Simulation summary

Within rVV10, a sheet of Sc2Se2Te [R-3m] (1 layer) is found to have a cleavage energy E_cl of 0.33 J/m². Within GGA-PBE, Fe2CoAg [Pmmm, no. 47] is found to have a lowest ω_opt(Γ) (< 0 if imaginary) of 119.2 1/cm.